DFT results

When tricarbonyl(trimethylenemethane)ruthenium adsorbed on a full inhibitor layer of bis(dimethylamino)dimethylsilane (bound by SiMe2(NMe2)2 → SiC4H12N* + C2H6N*; 1.1 per nm²), less one molecule per cell, on clean TiN(100) (1.78 nm² surface unit cell) is calculated with r²SCAN+rVV10 (remark: its electronic state is in doubt; the adsorbed precursor has a lower state, perhaps behind a barrier), the closest approach of the molecule's O to any surface Ti atom is 2.45 Å, the precursor Ru height relative to the top of the undisturbed layer (highest heavy atom) is 1.1 Å and the net charge of the adsorbed molecule by Bader charge analysis is -0.17 e. When RuO4 adsorbed on amorphous TiO₂ with 4.1 OH/nm² (1.46 nm² surface unit cell) is calculated with r²SCAN+rVV10 (remark: one patch of a glass that a learned potential made), the closest approach of the molecule's O to any surface Ti atom is 2.46 Å and the net charge of the adsorbed molecule by Bader charge analysis is -0.05 e.